We ran PBEsol on HSE06 geometries on the Ti_Zr-Sc_Zr complex in m-ZrO2 (charge 0, spin 1/2, about C1 symmetry, nucleus: Zr with 7 O at 2.04 to 2.26 Å, 2.18 Å from the atom with the most spin) (remark: a lower, rearranged state exists; the isotropic part lacks core polarization) and found that its ⁹¹Zr dipolar hyperfine term T (A∥ = a_iso + 2T) is 0.18 MHz.